Computed values

With DFT (PBEsol), we obtain for tetragonal Nb$_{4}$TiC$_{4}$ (I4/m) (uniaxial [110] strain of +2%, laterally clamped) a density of states within about 0.2 eV of the Fermi level of 0.496 states/eV per atom, an energy relative to the unstrained cell of 6.579 meV/atom and a uniaxial stress, positive in tension of 8.529 GPa.
With r2SCAN+D3(BJ), we obtain for CH6N4O4 (P21/c) (at 6 GPa) (remark: doubtful) a mean electron mass of 3.44 electron masses.
With PET-OMat-S (machine-learned potential), we obtain for Ti4ReSe8 (C2/m) a volume of 20.5 Å³ per atom.
Measurements on unstrained V3Sn (beta-W type, Pm-3n) find a = 4.96 Å (polycrystal, X-ray diffraction). Calculations on A15 V3Sn (Pm-3n) (-1% biaxial strain in the (111) plane) with r2SCAN meta-GGA yield a lattice constant a of 4.930 Å, a density of 7.530 g/cm³, a mean distance to the nearest neighbour of 2.538 Å, a shortest distance from V to its first shell of neighbours of 2.466 Å, a longest distance from V to its first shell of neighbours of 3.083 Å and a strain normal to the (111) plane of 1.647 %.
With HSE06 hybrid DFT, we obtain for rhombohedral CuLuO$_{2}$ (R$\bar{3}$m) an energy of formation of -2.53 eV per atom.
Calculations on rhombohedral AuNi$_{2}$Fe (R$\bar{3}$m) with DFT (PBEsol) yield an energy of formation of 0.12 eV per atom.
With PET-OMat-S (machine-learned potential), we obtain for MoRb2OCl5 (I4mm) a volume of 29.7 Å³ per atom.
Calculations on monoclinic Sb$_{3}$AsS$_{3}$ (P2$_{1}$/m) with PET-MAD-S 1.6 (machine-learned potential) yield a bulk modulus of 19 GPa.